[PET-OMAD-S+D3(BJ) (machine-learned potential)] BiSb₃Se₃Te₃ [Cm], 2D form, 1 ML: cleavage energy = 0.71 J/m²
[PET-OMat-S+D3(BJ) (machine-learned potential)] PbSiAs₂ [R3m], 2D form, 1 ML: cleavage energy = 0.22 J/m²
[PBE+D3(BJ)] MgSn₃O₄ [Amm2], 2D form, 2-layer-thick film: cleavage energy = 0.50 J/m²
[PBE+D3(BJ)] Mg₃CuCl₈ [P2/m], 2D form, 2-layer-thick film: cleavage energy = 0.22 J/m²
[optB88-vdW] PtS₂ (platinum disulphide) [P3̄m1], 2D form, 2-layer-thick film: cleavage energy = 0.53 J/m²
[PBE+D3(BJ)] SrH₄O₃ [Pmc2₁], 2D form, 1 ML: cleavage energy = 0.61 J/m²
[PBE+D3(BJ)] TiRhCl₆ [C2], 2D form, 2-layer-thick film: cleavage energy = 0.24 J/m²
[LDA] Ga₂SeS [C2/m], 2D form, 1 ML: cleavage energy = 0.21 J/m²
[LDA] As2Se3 [C2/m], sheet, 1 layer: cleavage energy = 0.34 J/m²
[PBE+D3(BJ)] HfSeTe [P3̄m1], 2D form, 4-layer-thick film: cleavage energy = 0.50 J/m²
[r2SCAN+D3(BJ)] GeSSe [P3m1], 2D form, 2-layer-thick film: cleavage energy = 0.33 J/m²
[rVV10] 2H-tungsten(IV) telluride, 2D form, 3-layer-thick film: cleavage energy = 0.48 J/m²